At the r²SCAN+rVV10 level, a-Ge45Se55 (remark: a learned potential made the glass) shows a density of 4.62 g/cm³.
At the r²SCAN+rVV10 level, amorphous 38.9In2O3·33.3SnO2·27.8ZnO (remark: a learned potential made the glass) shows a harmonic heat capacity (100 K) of 0.172 J/(g K), a harmonic heat capacity (150 K) of 0.249 J/(g K), a harmonic heat capacity (200 K) of 0.307 J/(g K), a harmonic heat capacity (250 K) of 0.350 J/(g K), a harmonic heat capacity (300 K) of 0.380 J/(g K) and a harmonic heat capacity (400 K) of 0.418 J/(g K).